Within PBEsol, Y3InO [Pm-3m] is found to have a D(E) averaged from about 0.2 eV below to about 0.2 eV above E$_{F}$ of 0.550 states/eV per atom, a G$_{H}$ of 52.98 GPa, a VRH-averaged elastic modulus E of 132.8 GPa, an elastic tensor component C$_{11}$ of 160.9 GPa, an elastic tensor component C$_{12}$ of 54.17 GPa and an elastic tensor component C$_{44}$ of 52.72 GPa.
monoclinic Ti$_{3}$Mo$_{5}$ [C2, no. 5] was studied in HSE06, where its D(E) averaged from about 0.2 eV below to about 0.2 eV above E$_{F}$ equals 0.660 states/eV per atom.
Within PBEsol, hexagonal Y$_{2}$Zn$_{2}$Te [P$\bar{6}$m2, no. 187] is found to have a D(E) averaged from about 0.2 eV below to about 0.2 eV above E$_{F}$ of 0.614 states/eV per atom, a G$_{H}$ of 37.15 GPa, a VRH-averaged elastic modulus E of 94.72 GPa, an elastic tensor component C$_{11}$ of 119.5 GPa, an elastic tensor component C$_{12}$ of 48.82 GPa and an elastic tensor component C$_{13}$ of 53.06 GPa.
hexagonal CoGe$_{2}$Al$_{6}$ [P$\bar{6}$2m, no. 189] was studied in PBEsol, where its D(E) averaged from about 0.2 eV below to about 0.2 eV above E$_{F}$ equals 0.223 states/eV per atom, its G$_{H}$ equals 62.03 GPa, its VRH-averaged elastic modulus E equals 153.0 GPa, its elastic tensor component C$_{11}$ equals 198.4 GPa, its elastic tensor component C$_{12}$ equals 68.18 GPa and its elastic tensor component C$_{13}$ equals 38.32 GPa.
Within HISS, tetragonal TaW$_{2}$Mo$_{5}$ [I4/mmm, no. 139] is found to have a D(E) averaged from about 0.2 eV below to about 0.2 eV above E$_{F}$ of 0.371 states/eV per atom.
Within PBEsol, cubic Ti$_{2}$NbPd [Fm$\bar{3}$m, no. 225] is found to have a D(E) averaged from about 0.2 eV below to about 0.2 eV above E$_{F}$ of 1.026 states/eV per atom, an avg. Fermi velocity v$_{F}$ of 2.783 10⁵ m/s, a G$_{H}$ of 60.64 GPa, a VRH-averaged elastic modulus E of 161.8 GPa, an elastic tensor component C$_{11}$ of 272.1 GPa and an elastic tensor component C$_{12}$ of 108.3 GPa.
Within PBEsol, TiCuAl6 [P4/mmm] is found to have a D(E) averaged from about 0.2 eV below to about 0.2 eV above E$_{F}$ of 0.550 states/eV per atom, an elastic tensor component C$_{11}$ of 175.3 GPa, an elastic tensor component C$_{12}$ of 78.64 GPa, an elastic tensor component C$_{13}$ of 69.08 GPa, an elastic tensor component C$_{33}$ of 168.1 GPa and an elastic tensor component C$_{44}$ of -7.55 GPa.
V2GaC [P63/mmc] was studied in PBEsol, where its D(E) averaged from about 0.2 eV below to about 0.2 eV above E$_{F}$ equals 0.559 states/eV per atom.
Within OFR2, monoclinic SrZn$_{2}$Ge$_{2}$ [C2/m, no. 12] is found to have a D(E) averaged from about 0.2 eV below to about 0.2 eV above E$_{F}$ of 0.129 states/eV per atom.
Within r2SCAN+D3(BJ), trigonal ordered ZrS$_{0.5}$Se$_{0.5}$Te [P3m1, no. 156] is found to have a D(E) averaged from about 0.2 eV below to about 0.2 eV above E$_{F}$ of 0.378 states/eV per atom.
Within MS2, SrZr2Pt2 [I4/mmm] is found to have a D(E) averaged from about 0.2 eV below to about 0.2 eV above E$_{F}$ of 0.533 states/eV per atom.
Within r2SCAN, ZrNiSi [P63mc] (on the lattice of TiNiSi) is found to have a D(E) averaged from about 0.2 eV below to about 0.2 eV above E$_{F}$ of 0.225 states/eV per atom, a direction-averaged Drude plasma frequency of 2.036 eV, an ω$_{p}$ (basal plane) of 2.242 eV, an intraband plasma frequency ω$_{p}$ (E ∥ c) of 1.541 eV, a ρ$_{0λ}$ averaged over transport directions of 40.88 10⁻¹⁶ Ω m² and a ρ$_{0λ}$ within the basal plane of 38.94 10⁻¹⁶ Ω m².
Within rVV10, tetragonal Cr$_{4}$Ru [I4/m, no. 87] (biaxial ε$_{∥}$ = -1%, (001) plane) is found to have a D(E) averaged from about 0.2 eV below to about 0.2 eV above E$_{F}$ of 1.171 states/eV per atom.
Within HSE06, monoclinic Mg$_{2}$AlGeP [P2$_{1}$/m, no. 11] is found to have a D(E) averaged from about 0.2 eV below to about 0.2 eV above E$_{F}$ of 0.090 states/eV per atom.
Within rev-vdW-DF2, tetragonal SrGaN [P4/nmm, no. 129] (-3% [100] uniaxial strain, lateral dimensions fixed) is found to have a D(E) averaged from about 0.2 eV below to about 0.2 eV above E$_{F}$ of 0.174 states/eV per atom, a strain energy of 5.955 meV/atom and an applied uniaxial stress (σ > 0 for tension) of -3.434 GPa.
Sc2SnTe4 [Cmmm] was studied in WC, where its D(E) averaged from about 0.2 eV below to about 0.2 eV above E$_{F}$ equals 0.399 states/eV per atom.